Computed values

Within HSE06 hybrid DFT, GeMoO$_{4}$ (#65) is found to have a calculated minimum direct energy gap of 1.59 eV.
the (331) half-Heusler titanium nickel tin surface (no spin) was studied in r2SCAN meta-GGA (remark: may be polar), where its surface energy per unit area equals 2.1 J m⁻².
SnSb$_{2}$ (#123) was studied in r²SCAN+rVV10, where its mass per unit volume equals 7.00 g cm⁻³, its E$_{hull}$ (compound itself excluded from the hull) equals 61 meV per atom, its E$_{coh}$ equals 2.97 eV atom⁻¹ and its electronic density of states at the Fermi level N(E$_{F}$) equals 0.46 per eV per atom.
Sm4TaN5 (C2/m) was studied in r2SCAN meta-GGA, where its volume equals 15 Å³ per atom.
Y$_{2}$Pt$_{6}$Ge (#12) was studied in the bands' velocities (r²SCAN, with PBEsol's spin-orbit correction), where its unscreened plasma frequency (r2SCAN, spin-orbit corrected where applicable) equals 3.21 eV.
Cs$_{2}$Co$_{2}$PtTe$_{6}$ (#14) was studied in r2SCAN meta-GGA, where its mass per unit volume equals 6.29 g cm⁻³, its E$_{hull}$ (compound itself excluded from the hull) equals 49 meV per atom and its E$_{coh}$ equals 3.25 eV atom⁻¹.
TmTa$_{3}$B$_{8}$ (#191) was studied in anisotropic Eliashberg theory in r²SCAN, where its anisotropic Migdal–Eliashberg critical temperature T$_{c}$ calculated with r²SCAN equals 1.0 K.
Within Boltzmann equation in r²SCAN+rVV10, with V's mass set to 24.3, Mg$_{3}$VS$_{4}$ (#166) (temperature: 300, mass of: V, mass: 24.3) (remark: without scattering by spins) is found to have a κ$_{l}$,b (300 K, BTE, r2SCAN, mass substitution on one element) of 14.81 W/m·K and a κ$_{L}$ along c at room temperature (r2SCAN BTE, mass of one atomic species changed) of 13.90 W/m·K.
PrMoN3 (I41) was studied in r2SCAN meta-GGA, where its shear modulus equals 64 GPa and its Young's modulus of elasticity equals 167 GPa.
Within HSE06 hybrid DFT, bismuth scandate (#161) is found to have a calculated bandgap of 4.5 eV.
TiAl$_{5}$ (#10) (spin-orbit: if heavy) was studied in isotropic Eliashberg theory in r²SCAN, where its isotropic Eliashberg T$_{c}$ equals 0.2 K.
ZnGa$_{2}$GeP$_{4}$ (#82) (start: r²SCAN) was studied in GW (G0W0@r²SCAN), where its calculated bandgap equals 1.8 eV.
Within strained cells' levels (r²SCAN, without spin-orbit coupling), ordered GeSe$_{0.875}$S$_{0.125}$ (#2) is found to have a valence-band deformation potential of 1.8 eV.
CaInTe2 (P-3m1) was studied in vdW-DF-cx, where its volume equals 31 Å³ per atom.
Within r2SCAN meta-GGA, Ga2Al2GeO8 (C2/m) is found to have a total magnetic moment per atom of 0.0 Bohr magnetons per atom.
Within HSE06 hybrid DFT, ordered KGa$_{0.5}$Al$_{0.5}$Se$_{2}$ (#15) is found to have a calculated bandgap of 3.1 eV.
Within Boltzmann equation in r²SCAN+U, NaAg$_{3}$Bi$_{2}$Ni$_{4}$V$_{6}$O$_{24}$ (#15) (temperature: 300) (remark: without scattering by spins) is found to have an orientation-averaged phonon thermal conductivity at room temperature from r²SCAN+U Boltzmann transport calculations of 1.12 W/m·K, a lattice thermal conductivity along the least conductive direction at room temperature (BTE, r2SCAN+U) of 1.09 W/m·K and a ratio of maximum to minimum directional lattice thermal conductivity at room temperature from the Boltzmann transport equation with r2SCAN+U of 1.07.
Within r2SCAN meta-GGA, the (10-17) surface of V6ReFe3 (R-3m) is found to have a surface energy per unit area of 2.9 J m⁻².
RhIrS$_{3}$ (#148) (temperature: 600, bands: hse06, carriers: holes, doping: 19) was studied in strained cells' stresses (r²SCAN+rVV10), where its longitudinal modulus C$_{L}$ as entered in AMSET equals 290 GPa.
Pt2HfO6 (P-31m) was studied in r2SCAN meta-GGA, where its shear modulus equals 100 GPa and its Young's modulus of elasticity equals 261 GPa.
CdZn3Sb8 (C2) (temperature: 900, bands: hse06, carriers: electrons, doping: 19) was studied in AMSET without the carriers' screening of phonons (r²SCAN's bands fitted to HSE06's, with spin-orbit coupling), where its polar optical phonon scattering rate of electrons in the pure crystal at 900 K equals 25.6 per ps and its S (AMSET, n$_{e}$ = 10¹⁹ cm⁻³, T = 900 K) equals -482 uV/K.
Within r2SCAN meta-GGA, In$_{16}$O$_{17}$ (#119) is found to have an E$_{form}$ of -1.5 eV atom⁻¹.
LaZnSnAs (#139) was studied in r²SCAN+rVV10, where its E$_{form}$ equals -0.8 eV atom⁻¹.
Within r²SCAN+rVV10, NiP$_{4}$F$_{12}$ (#217) is found to have an E$_{form}$ of -2.5 eV atom⁻¹.
Within r2SCAN meta-GGA, GePS (#62) is found to have a mass per unit volume of 3.22 g cm⁻³, an E$_{hull}$ (compound itself excluded from the hull) of 69 meV per atom and an E$_{coh}$ of 3.57 eV atom⁻¹.
LuVRh$_{2}$SbAs (#115) was studied in r2SCAN meta-GGA, where its E$_{form}$ equals -0.8 eV atom⁻¹.
Within r²SCAN+rVV10, the (012) CoIrSe$_{3}$ surface (#14) (no spin) is found to have a surface energy per unit area of 1.2 J m⁻².
Within r2SCAN meta-GGA, the (10-1) surface of Tl2TiTa2WO11 (C2/c) is found to have a surface energy per unit area of 0.5 J m⁻².
Within r²SCAN+rVV10, AgCuHgZnI$_{6}$ (#5) is found to have a mass per unit volume of 5.77 g cm⁻³, an E$_{hull}$ (compound itself excluded from the hull) of 23 meV per atom and an E$_{coh}$ of 2.22 eV atom⁻¹.
Within r²SCAN+rVV10, Sr3Sn4S5 (R-3m) is found to have a compression modulus of 46 GPa.
Within r²SCAN+rVV10, LiCu$_{2}$TaTe$_{4}$ (#111) is found to have a total magnetic moment per atom of 0.0 Bohr magnetons per atom.
ScSe$_{2}$ (#12) was studied in r2SCAN meta-GGA, where its r2SCAN λ$_{ep}$ at 0.05 e⁻/atom doping equals 0.25, its Allen-Dynes logarithmic average frequency ω$_{ln}$ for n-type doping of 0.05 carriers per atom, calculated with r2SCAN equals 18.4 meV, its T$_{c}$ (anisotropic, r2SCAN, 0.05 e⁻/atom doping) equals 0.0 K and its T$_{c}$ at 0.05 e/atom electron doping (r2SCAN) equals 0.0 K.